crystal	space group	case	functional	remark	defect formation energy [eV]
FrAg₃S₂	#164	V_S⁰, 36-atom cell, chemical potentials of the pure elements	r²SCAN+D4	doubtful: it includes the strain energy of another functional's geometry	2.50
TiNbMo₁₄	#65	V_Mo⁰ (site 6 of 6), 32-atom cell, chemical potentials of the pure elements	r²SCAN-L	doubtful: it includes the strain energy of another functional's geometry	3.10
Ag₂HgSnS₃Te	#8	V_Sn⁰, 32-atom cell, chemical potentials of the pure elements	r2SCAN	-	2.40
Sb₆Se₄Te₅	#2	Hᵢ⁰, 30-atom cell, chemical potentials of the pure elements	r²SCAN+D3(BJ)	-	0.99
YSc₄AlN₆	#156	Y_Al⁰, 48-atom cell, chemical potentials of the pure elements	HSE06	doubtful: it includes the strain energy of another functional's geometry	-0.45
ordered BeCl₁.₅I₀.₅	#8	V_Cl⁰ (site 1 of 3), 36-atom cell, chemical potentials of the pure elements	rVV10	-	4.32
Sc₄ZnS₂	#63	V_Sc⁰ (next to 2 S and 2 Zn), 28-atom cell, chemical potentials of the pure elements	PET-OMat-S (machine-learned potential)	-	2.27
LaNiAl₄Ge₂	#166	V_Ge⁰, 32-atom cell, chemical potentials of the pure elements	r2SCAN	-	2.21
PtAu	P63/mmc	neutral Au-on-Pt antisite, 48-atom cell, Pt-rich	r²SCAN+SOC	doubtful: it includes the strain energy of another functional's geometry	-0.10
Au₁₄AgAl	#123	Ag_Au⁰ (site 4 of 5), 32-atom cell, chemical potentials of the pure elements	SevenNet-0 (machine-learned potential)	-	-0.04
Pd₅HgAs	#123	Hg_Pd⁰ (11-fold site), 28-atom cell, chemical potentials of the pure elements	HSE06	doubtful: it includes the strain energy of another functional's geometry	0.78
Ti₃W₅	#12	W_Ti⁰ (next to 8 Ti and 6 W), 24-atom host supercell, W-rich regime	TM	doubtful: it includes the strain energy of another functional's geometry	-0.26
Nb₁₄VPt	#123	v_Nb⁰ (site 4 of 5), 32-atom cell, chemical potentials of the pure elements	PET-OMat-S (machine-learned potential)	-	2.86
YNb₂Ru₃	#123	Nbᵢ⁰, 24-atom cell, chemical potentials of the pure elements	MACE-MPA-0 (machine-learned potential)	-	5.28
Rb₂SeF₄Br₂	#139	V_Se⁰, 36-atom cell, chemical potentials of the pure elements	r²SCAN+D3(BJ)-ATM	-	3.72
Cd₃Zn₄S₇	#8	V_S⁰ (site 4 of 7), 28-atom cell, chemical potentials of the pure elements	HSE06	doubtful: it includes the strain energy of another functional's geometry	2.57
PtAgCuAl₃	#25	V_Al⁰ (site 1 of 3), 24-atom cell, chemical potentials of the pure elements	PBEsol	doubtful	2.52
RuCu₂Al₃	#123	V_Ru⁰, 24-atom cell, chemical potentials of the pure elements	HSE06	doubtful: it includes the strain energy of another functional's geometry	2.75
ordered PbSe₀.₅Te₀.₅	#25	V_Se⁰, 32-atom cell, chemical potentials of the pure elements	PBEsol	-	2.15
ordered InP₀.₃₇₅Sb₀.₆₂₅	#160	V_P⁰ (site 2 of 3), 48-atom cell, chemical potentials of the pure elements	r2SCAN	doubtful	2.26
GeAl2O4	Ama2	neutral Ge interstitial, 42-atom cell, from the pure elements	LDA	doubtful: it includes the strain energy of another functional's geometry	3.47
Au₄InBiSb₂	#139	V_Sb⁰, 32-atom cell, chemical potentials of the pure elements	HSE06	doubtful: it includes the strain energy of another functional's geometry	0.80
Hf₂Zn₃In	#69	V_Zn⁰ (next to 6 Hf, 3 In and 2 Zn), 36-atom cell, chemical potentials of the pure elements	r²SCAN+rVV10+SOC	doubtful: it includes the strain energy of another functional's geometry	2.11
Sr₆Sn₂O	#14	V_Sn⁰, 36-atom cell, chemical potentials of the pure elements	AM05	doubtful: it includes the strain energy of another functional's geometry	3.04
Ag₉Al₂Sn	#123	V_Ag⁰ (site 3 of 4), 24-atom cell, chemical potentials of the pure elements	PBEsol+D3(BJ)	doubtful: it includes the strain energy of another functional's geometry	1.51
Zr₂TaSe₆	-	Ta_Zr⁰ in a sheet, 36-atom cell, chemical potentials of the pure elements	SevenNet-0 (machine-learned potential)	-	1.65
Y₂Ir₄GaGe₃	#115	V_Ir⁰ (site 3 of 3), 30-atom cell, chemical potentials of the pure elements	r²SCAN+rVV10+SOC	doubtful: it includes the strain energy of another functional's geometry	1.28
Sn₄Ge₃	#1	V_Ge⁰ (site 5 of 6), 28-atom host supercell, Ge-rich regime	r2SCAN	-	1.47
LuFe4Cu3O12	Im-3	neutral O vacancy, 40-atom cell, from the pure elements	r²SCAN+rVV10	doubtful: it includes the strain energy of another functional's geometry	2.67
ZrTi3NbN5	R3m	neutral Nb vacancy, 40-atom cell, from the pure elements	PET-OMAD-S (machine-learned potential)	-	1.44
InAl₃P₃As	#8	V_In⁰, 48-atom cell, chemical potentials of the pure elements	PBEsol	doubtful	4.31
Ti3TaRu2	P4/mmm	neutral Ru-on-Ti antisite (8-fold site), 24-atom cell, from the pure elements	r2SCAN	-	2.91